compound  case  functional  remark  result
polar o-phase (Pca21) ZrO₂ (110) film with 6 layers of metal ions and vacuum on both sides  polar axis: c, adsorbates: none  r2SCAN+rVV10  not checked against measurements  avg. bond length of surface O (CN = 2) 2.01 angstrom; average q_Bader of surface O bound to 2 cations -1.25 e; avg. bond length of surface O (CN = 3) 2.12 angstrom; average q_Bader of surface O bound to 3 cations -1.32 e
a free-standing (100) film of 6 cation layers cut from antipolar orthorhombic (Pbca) Hf0.5Zr0.5O2  indexed on a 10.0 × 5.2 × 5.1 Å cell, Hf and Zr in alternate planes, at +3% biaxial strain, bare  r2SCAN+rVV10  not checked against measurements  avg. bond length of surface O (CN = 2) 1.98 angstrom; average q_Bader of surface O bound to 2 cations -1.21 e; avg. bond length of surface O (CN = 4) 2.26 angstrom; average q_Bader of surface O bound to 4 cations -1.38 e
polar o-phase (Pca21) HfO₂ (011) film with 8 layers of metal ions and vacuum on both sides  polar axis c, with 1 × (O²⁻ added on the positive face and O²⁻ taken off on the negative face) per 37 Å² cell  r2SCAN+rVV10  not checked against measurements; it may have no barrier to the lower form; only metastable  mean bond distance from O to its 2 nearest-neighbor cations at the surface the polarization points toward 1.98 angstrom; average Bader charge of 2-fold coordinated O on the positive polar surface -1.26 e; mean bond distance from O to its 3 nearest-neighbor cations at the surface the polarization points toward 2.12 angstrom; average Bader charge of 3-fold coordinated O on the positive polar surface -1.32 e